Calculated properties

| Formula | Space group | Functional | Result |
|---|---|---|---|
| SrLaFe$_{2}$O$_{6}$ | R32, no. 155 | r2SCAN+U | product of resistivity and electron mean free path along the least favourable axis 44.0 ×10⁻¹⁶ Ω m²; transport spin polarization P$_{t}$ 100 % |
| Ca5RhPd4 | P4/mmm | r²SCAN | product of resistivity and electron mean free path along the least favourable axis 23.5 ×10⁻¹⁶ Ω m² |